| Crystal | Symmetry | Method | Result |
|---|---|---|---|
| YIrO4 | Pc | r2SCAN meta-GGA | magnetic moment 0.00 μ_B/atom |
| Mn2Ni3Si3 | P63/mmc | r2SCAN meta-GGA | magnetic moment 0.00 μ_B/atom |
| Zr(HPO₄)F₂ | P1̄ | r2SCAN+rVV10 | enthalpy of formation -2.89 eV atom⁻¹ |
| SnS3 | P3121 | r2SCAN+rVV10 | average volume per atom 34.5 Å3/atom |